{"compound": "wurtzite GaN doped with Si (6.25% of cation sites), charge-compensated by cation vacancies (2.08% of cation sites)", "system": "zero pressure, one Ga44Si3N48 SQS", "method": "HSE06 on r2SCAN+rVV10 geometries", "remark": "this method missed its lab check", "calculated band-gap energy (counting any defect levels) [eV]": 2.26}
{"compound": "anatase TiO2 with 4 Mg for Ti and 8 Ta for Ti in 12 formula units", "system": "lowest arrangement found, stress-free, space group P-1", "method": "HSE06 on r2SCAN+rVV10 geometries", "remark": "not checked against measurements", "calculated band-gap energy [eV]": 4.92}
{"compound": "ZrO2 in the tetragonal P42/nmc phase with 6.25% titanium substitution on the cation sublattice", "system": "coherent with the (111) plane of the polar phase at +2% biaxial strain, in its own most stable orientation, one SQS supercell (Zr30Ti2O64)", "method": "HSE06 on r2SCAN+rVV10 geometries", "remark": "not checked against measurements; the tetragonal cell is distorted, and is tetragonal only on average", "calculated band-gap energy (counting any defect levels) [eV]": 5.13}
{"compound": "TiO2 in the rutile structure with Al on 2 of the Ti sites and 1 O site left vacant in 16 formula units", "system": "lowest arrangement found, (110) film at -2% biaxial strain, space group Fmm2", "method": "DD-PBE0 on r2SCAN+rVV10 geometries", "remark": "not checked against measurements; the rutile cell can't hold a distortion that may lower it; for one orientation of the dopants", "calculated band-gap energy [eV]": 3.48}